Computed values

Q: What does PBEsol give for VFeRh14 (space group P4/mmm)?
A: The density of states N(E) averaged over approximately EF ± 0.4 eV is 1.196 states/eV per atom, the spin polarisation of the electronic states near the Fermi level is 3.63 % and the largest local magnetic moment (spin contribution) is 2.811 Bohr magnetons.

Task: estimate the HSE06 result for Lu on the Y site (Lu_Y) (next to 3 As, 2 Bi and 1 Se) in monoclinic Y4BiAs2Se (space group P2/m, no. 10) (1 out of 16).
Answer: density of states N(E) averaged over approximately EF ± 0.4 eV 0.235 states/eV per atom

Q: What does v2-sregTM give for Zn on the Pd site (Zn_Pd) (site 2 of 5) in tetragonal MnPd14Ga (space group P4/mmm, no. 123) (1 out of 28)?
A: The density of states N(E) averaged over approximately EF ± 0.4 eV is 1.024 states/eV per atom, the spin polarisation of the electronic states near the Fermi level is -4.80 % and the largest local magnetic moment (spin contribution) is 3.938 Bohr magnetons.

Task: estimate the revTPSS result for hexagonal YbPdPb (space group P-62m, no. 189).
Answer: density of states N(E) averaged over approximately EF ± 0.4 eV 0.450 states/eV per atom

Task: estimate the PBEsol result for a neutral Sc vacancy in Sc4Ru3In (space group P4/mmm) (32-atom cell).
Answer: density of states N(E) averaged over approximately EF ± 0.4 eV 0.585 states/eV per atom

Task: estimate the rev-vdW-DF2 result for monoclinic Nb5GaSn2 (space group C2/c, no. 15).
Answer: density of states N(E) averaged over approximately EF ± 0.4 eV 0.637 states/eV per atom

Q: What does HSE06 give for Sn on the As site (Sn_As) in hexagonal Zr6FeAs2 (space group P-62m, no. 189) (1 out of 6)?
A: The density of states N(E) averaged over approximately EF ± 0.4 eV is 0.691 states/eV per atom.

Q: What does HSE03 give for S substituting for B in Ni2B (space group I4/mcm) (1 in 8)?
A: The density of states N(E) averaged over approximately EF ± 0.4 eV is 0.352 states/eV per atom.

Task: estimate the PBEsol result for a neutral La interstitial in LaPd3In2 (space group P63/mmc) (36-atom cell).
Answer: density of states N(E) averaged over approximately EF ± 0.4 eV 0.504 states/eV per atom

Task: estimate the r²SCAN result for orthorhombic Ta2Rh3 (space group Fdd2, no. 43).
Answer: density of states N(E) averaged over approximately EF ± 0.4 eV 0.610 states/eV per atom

Q: What does r²SCAN give for C substituting for O (6-fold site) in SrCu2O3 (space group Cmmm) (5.56% C)?
A: The density of states N(E) averaged over approximately EF ± 0.4 eV is 0.380 states/eV per atom.

Task: estimate the r²SCAN result for Co substituting for Fe in FeAlGe (space group P42/mmc) (1 in 8).
Answer: density of states N(E) averaged over approximately EF ± 0.4 eV 0.597 states/eV per atom